DFT results

| Formula | Symmetry | Case | Functional | Calculated widest gap in the density of states around E_F [eV] | Calculated energy gap between occupied and unoccupied states [eV] |
|---|---|---|---|---|---|
| Al8PAs3Sb4 | R3m | Te substituting for Sb (site 3 of 4), 25% Te | TPSS | 0.531 | 0.000 |
| AgAuC4N4 | P2/c, #13 | - | HSE | 4.381 | 4.381 |